Crystal; System; Theory; Remark; Segregation energy from a substitutional site in bulk Mo (negative if bound) [eV]
Nb impurity at the bcc-Mo Σ13(510)[001] STGB; substituting on the most compressed Mo site, one solute atom per 0.76 nm²; r2SCAN meta-GGA; this method missed its lab check; 0.28